Crystal  Space group  System  Theory  Result
LaFeC  Fmmm  -  r²SCAN+rVV10  average volume per atom 16.8 A^3/atom
AgBiP2S6  P-1  F at the S position, site 2i at 0.18 0.82 0.08, in the growth that favours it most  r²SCAN+rVV10 with HSE06 band edges  defect formation energy at the valence band maximum (q = +3) -0.24 eV; defect formation energy at the valence band maximum (q = +1) -0.40 eV; defect formation energy at the valence band maximum (q = -1) 2.58 eV
CsTl  Fddd  (010) surface, ending in CsTl over Cs4Tl4, from the bulk band edges  r2SCAN  ionization energy 2.09 eV
B20 MnSi  P2_13  (100) surface, top layer MnSi, then MnSi  r2SCAN  surface formation energy 1.86 J m⁻²
vacancy-ordered double perovskite Cs2SnCl6  Fm-3m  (110) surface, top layer 2 Cl, then Cs2SnCl2, from the bulk band edges  r²SCAN+rVV10  ionization energy 7.65 eV
NaPO3  P-1  O interstitial  r²SCAN with HSE06 band edges  (1+/0) defect level above the top of the valence band 1.39 eV; (1+/0) defect level below the bottom of the conduction band 5.81 eV; (0/1-) defect level above the top of the valence band 2.89 eV; (0/1-) defect level below the bottom of the conduction band 4.31 eV; (1-/2-) defect level above the top of the valence band 3.30 eV; (1-/2-) defect level below the bottom of the conduction band 3.90 eV
Ba3Pt2O7  Cc  (010) surface, top layer BaO, then BaPt  r2SCAN  surface formation energy 0.73 J m⁻²
C5H6N3NaO7  P21/m  (100) surface, ending in 2 H over H2O4, from the bulk band edges  HSE06  ionization energy 6.77 eV